DFT results

| crystal | symmetry | functional | worst-axis resistivity scaling figure of merit ρ_0 × λ [×10⁻¹⁶ Ω m²] |
|---|---|---|---|
| Nb2V3Mn | No. 166 | r2SCAN | 19.1 |
| CeAmIn6 | No. 123 | r2SCAN | 23.4 |